Co5 Cu1 (space group P2/m), ε_biax = +3% in the (010) plane
functional: TPSS
N(E) within ~0.2 eV of EF: 0.986 states/eV per atom
spin polarisation of the electronic states near the Fermi level: -69.44 %
maximum site-projected spin moment: 1.704 Bohr magnetons